Simulation summary

formula; space group; case; method; specific surface energy [J/m2]
(11-20) InB₃N₄ surface; P3m1; 4.1-Å-thick slab; MACE-MPA-0 (machine-learned potential); 0.4